DFT results

| crystal | case | theory | remark | ε(+2/+1) − E_VBM, a-In2O3 [eV] | ε(+1/-1) − E_VBM, a-In2O3 [eV] |
|---|---|---|---|---|---|
| Zn on In's site near the interface of amorphous HfO2 on amorphous In2O3 | 3.1 Å into the amorphous In2O3 from interface 1 | hybrid DFT (HSE06) | one site in one model; the glass itself may hold the carrier; includes a wider rearrangement of the stack; involves a charge at which the stack's own anions bond to each other; this method missed its lab check | 0.58 | 1.46 |